DFT results

| Formula | Space group | System | Functional | Remark | Result |
|---|---|---|---|---|---|
| CuHf₂Bi₃ | P-4m2 | point defect Sb_Bi (8-fold site), 1 in 12 | PET-MAD-S 1.6 (machine-learned potential) | - | substitution energy E_sub -0.62 eV |
| H₄MnO₂Cl₂ | C2/m | point defect Cuᵢ×, 36-atom cell | r2SCAN meta-GGA | not the ground state | total magnetic moment per cell 19.07 μB; highest spin moment of any atom 4.404 μB |
| (10-10) Ru₂Ir₂CuAl₃ surface | R-3m | 4.9 Å film | r2SCAN meta-GGA | - | average DOS within approximately ±0.2 eV of the Fermi level 1.156 states/eV per atom |
| Au2In2Bi | Cmc21 | (100) surface, 8.6 Å film | DFT (PBEsol) | - | average DOS within approximately ±0.2 eV of the Fermi level 0.374 states/eV per atom |
| Y₂Pt₄Ge₃Si | P-4m2 | point defect Hᵢ×, 30-atom cell, from the pure elements | DFT (PBEsol) | - | formation enthalpy 0.16 eV |
| Ti3Ag | P4/nmm | Li substituting for Ag, 1 in 8 | r2SCAN+SOC | - | average DOS within approximately ±0.4 eV of the Fermi level 1.102 states/eV per atom |
| Si₅GeC₄ | Imm2 | - | PET-OMat-S (machine-learned potential) | - | vL (polycrystal) 9.661 km s⁻¹; transverse acoustic velocity vT in polycrystalline form 5.985 km s⁻¹; Debye temperature from elastic constants 856.3 K |
| WAlO₄ | C2/m | point defect Ag_W, 1 in 8 | TPSS | - | total magnetic moment per cell 1 μB; highest spin moment of any atom 0.470 μB |
| InGa₂Al₅As₈ | Cm | point defect Zn_Al (site 1 of 5), 1 in 10 | DFT-LDA | doubtful: it includes the strain energy of another functional's geometry | substitution energy E_sub 1.19 eV |
| (10-10) Sc₃Ga₄Ge₂ surface | P-62m | 17.8 Å film | HSE12 | - | average DOS within approximately ±0.2 eV of the Fermi level 0.359 states/eV per atom |
| BaSnS₃ | Pnma | - | HSEsol | - | photon energy at which the absorption coefficient reaches 10 μm⁻¹ 2.818 eV; reflectance (589 nm) 25.09 %; 589 nm refractive index 3.001; extinction coefficient k at 589 nm 0.130; 193 nm refractive index 2.637; extinction coefficient k at 193 nm 2.520 |
| Mg₃Ir₂Cu | Cmmm | - | DFT (PBEsol) | - | ΔEf -0.22 eV atom⁻¹ |
| La₂Zn₄GaAl₃ | P-4m2 | point defect Ga_Zn× (site 3 of 3), 30-atom cell | BLYP | - | average DOS within approximately ±0.4 eV of the Fermi level 0.308 states/eV per atom |
| Nb₂Cu | P4/nmm | - | DFT (PBEsol) | - | average DOS within approximately ±0.2 eV of the Fermi level 0.766 states/eV per atom |
| Pd3Te3Se | Cm | - | SG4 | - | average DOS within approximately ±0.4 eV of the Fermi level 0.522 states/eV per atom |
| (110) CdSn₃Te₄ surface | P4/mmm | 9.3 Å film | HISS | - | ionization energy 4.56 eV |